Task: estimate the r2SCAN+rVV10 result for vacancy-compensated Ga-doped ZrO2 in the antipolar Pbca structure, 6.25% Ga on cation sites, 1.56% V_O on O sites (Zr30Ga2O63 SQS supercell, one configuration, matched to the polar phase's (001) plane at -1% biaxial strain, own lowest-energy orientation) (remark: not checked against measurements).
Answer: computed energy band gap (counting any defect levels) 4.1 eV

Task: estimate the DD-PBE0 on r2SCAN+rVV10 geometries result for a BaTiO3/BaZrO3 superlattice (perovskite structure, (111) orientation) (2 and 2 cation planes in turn, stress-free, space group Cm) (remark: not checked against measurements).
Answer: computed energy band gap 3.9 eV